compound & case & theory & remark & result \\
\hline
perovskite BaTiO₃ where K substitutes for 2 Ba and Nb substitutes for 2 Ti, per 8 formula units & monoclinic Cm, one special quasirandom structure, stress-free, pseudocubic axes a ≤ b ≤ c & DFT-LDA & not checked against measurements; includes local shifts around the defects & average polar displacement of Ti along a 0.063 Å; average b-axis polar displacement of titanium atoms 0.063 Å; mean polar displacement Δ_Ti along c 0.123 Å \\
TiO₂:Al,Mo (rutile, 2 Al_Ti + 1 Mo_Ti in 8 f.u.) & lowest-energy ordering found, stress-free Imm2 structure, ideal rutile setting with a ≤ b & DFT-LDA & not checked against measurements; functionals give different space groups; undoped rutile TiO2 comes out much too soft; includes local shifts around the defects & average polar displacement of Ti along a 0.018 Å; average b-axis polar displacement of titanium atoms 0.018 Å \\
perovskite BaTiO₃ with 1 Ca substituting for Ti and 1 O vacancy per 8 formula units & most favorable arrangement found, cell and ions relaxed, space group P1, referred to pseudo-cubic axes a ≤ b ≤ c & DFT (PBEsol) & not checked against measurements; functionals give different space groups; includes local shifts around the defects & average polar displacement of Ti along a 0.006 Å; mean polar displacement Δ_Ti along c 0.180 Å \\